formula & case & functional & remark & lowest harmonic frequency in the band [cm^-1] & harmonic wave number of the uppermost mode in the band [cm^-1] & band position in the harmonic approximation with the electric vector perpendicular to the surface [cm^-1] & harmonic wavenumber for an electric field parallel to the surface [cm^-1] \\
\hline
(001) face of silicon (2×1 structure, rest of the surface covered with H) & band of the antisymmetric Si-H stretch of SiH3 bonded to Si (2 modes per cell) at the reacting site after the step Si2H6(g) → Si2H5* + H* (at the two atoms of one dimer (bare Si and bare Ge)), simulation cell of 2.4 nm² & r²SCAN+rVV10 & the product may have lower forms & 2210 & 2220 & 2212 & 2219 \\